Simulation summary

When HfPoSe<sub>4</sub> (space group P2/m, #10) is calculated with TASK (remark: doubtful), the m<sub>e</sub>* is 0.35 mₑ.